DFT results

zincblende boron nitride, substitutional Na impurity at the B site, q = +1, spin state 2S = 3 / DFT (r2SCAN) / separation between the sodium atom and each of its 3 nearest nitrogen atoms 1.91 Å / harmonic sodium–nitrogen stretch constant for the 3 closest nitrogen atoms 15.1 eV/Å² / Na–N distance (4th nearest N atom) 1.92 Å / Na–N stretching force constant for the 4th nearest N atom 14.9 eV/Å²